First-principles data

[r2SCAN+rVV10//rev-vdW-DF2] (CH3)3CNH2 adsorbed on Si-terminated TaSi2(10-12) (remark: the same calculation in rev-vdW-DF2 missed its lab check): E_ads (negative if bound) = -1.26 eV, E_form (ref. CH4(g), NH3(g), H2(g)) = 1.67 eV
[rev-vdW-DF2//r2SCAN+rVV10] NiCp2 adsorbed on hydroxylated α-Al2O3(0001), with 15.3 bridging OH per nm², molecularly adsorbed at 0.73 per nm² (remark: not checked against measurements): adsorption energy E_ads (negative = exothermic) = -0.65 eV
[r2SCAN+rVV10] Zr(NMe2)4 adsorbed on bare anatase TiO2(101), molecularly adsorbed at 0.52 per nm² (remark: not checked against measurements; partly dissociated, with a bond stretched by over 18%): adsorption energy E_ads (negative = exothermic) = -3.77 eV
[ωB97M-V//r2SCAN+rVV10] NH3 adsorbed on α-quartz SiO2(10-10) with 7.6 vicinal silanols per nm², molecularly adsorbed at 0.76 per nm² (remark: the same calculation in r2SCAN+rVV10 missed its lab check): adsorption energy E_ads (negative = exothermic) = -0.65 eV
[rev-vdW-DF2//r2SCAN+rVV10] HCOOH adsorbed on Si(111), with one CH3 on each top Si atom, coverage 0.87 per nm², intact (remark: not checked against measurements): adsorption energy E_ads (negative = exothermic) = -0.19 eV
[r2SCAN+rVV10//rev-vdW-DF2] CH3NH2/Ir(111) adsorption system (remark: the same calculation in rev-vdW-DF2 missed its lab check): E_ads (negative if bound) = -1.73 eV, E_form (ref. CH4(g), NH3(g), H2(g)) = -0.59 eV
[rev-vdW-DF2] clean C54-TiSi2(001) with adsorbed CHF3, molecularly adsorbed at 0.64 per nm² (remark: not checked against measurements; the thin slab distorts; the surface is metastable, as it has a lower form): adsorption energy E_ads (negative = exothermic) = -0.40 eV
[r2SCAN+rVV10] Ta(NtBu)(NEt2)3 adsorbed on β-Si3N4(0001) with 6.0 OH and 6.0 NH per nm², molecularly adsorbed at 0.67 per nm² (remark: not checked against measurements; the surface is metastable, as it has a lower form; at best metastable, as a reacted form is lower in r2SCAN+rVV10): adsorption energy E_ads (negative = exothermic) = -1.22 eV
[RPBE-D3//r2SCAN+rVV10] Hf(NEtMe)4 adsorbed on a free monolayer of h-BN, molecularly adsorbed at 0.74 per nm² (remark: not checked against measurements): adsorption energy E_ads (negative = exothermic) = -0.71 eV
[rev-vdW-DF2] adsorbed CH3 on Rh(111) with preadsorbed Cl at 6.0 atoms/nm², supercell area of 1.01 nm² (remark: this method missed its lab check on clean surfaces): E_ads (negative if bound) = -2.06 eV, change in adsorbate binding energy from the clean surface (positive = weakened, negative = strengthened) = 0.07 eV
[r2SCAN+rVV10//rev-vdW-DF2] CF4 adsorbed on Mo(110) (remark: the same calculation in rev-vdW-DF2 missed its lab check): E_ads (negative if bound) = -0.20 eV, E_form (ref. HF(g), CH4(g), H2(g)) = 2.32 eV
[RPBE//rev-vdW-DF2] adsorbed SiH3OH on Si-terminated tetragonal WSi2(112) (remark: the same calculation in rev-vdW-DF2 missed its lab check): E_ads (negative if bound) = 0.00 eV, E_form (ref. H2O(g), SiH4(g), H2(g)) = -0.50 eV